PET-OMAD-S (machine-learned potential) run on rhombohedral AlF3 finished: C44 = 65.57 GPa, Poisson's ratio (Voigt–Reuss–Hill average) = -0.013, polycrystalline longitudinal sound velocity = 6.051 km/s, polycrystalline transverse sound velocity = 4.307 km/s, Debye temperature (elastic) = 620.9 K